First-principles data

compound	space group	system	method	remark	result
GeSb2S4	I-4m2	-	PET-MAD-S 1.6 (machine-learned potential)	-	formation energy -0.15 eV per atom
HfZr5N6	No. 12	-1% (100) biaxial strain	PET-OMAD-S (machine-learned potential)	-	strain energy per atom 3.424 meV atom⁻¹; average in-plane normal stress (+ tensile, − compressive) -4.794 GPa
VNbO4	No. 4	-	r2SCAN	doubtful	⟨dNN⟩ 1.980 Å
Mg3S2Se	No. 157	-	PBEsol	-	density 2.527 g/cm³; ⟨dNN⟩ 2.462 Å; a 7.082 Å; lattice constant c 6.537 Å; mean distance between the magnesium site and the 4 closest atoms 2.488 Å
HfZr2TiO8	P2	-	r2SCAN	doubtful	hole effective mass mh* harmonically averaged over directions 3.003 mₑ
tin selenide	-	2D sheet	PBE	without LO-TO splitting	highest optical phonon frequency at Γ 193 1/cm
Ca3ZnO4	Pm-3m	-	PBE	-	mean atomic volume 13.3 Å3/atom
Li3Fe3NbO8	R-3m	-	PET-OMat-S (machine-learned potential)	-	mean atomic volume 10.7 Å3/atom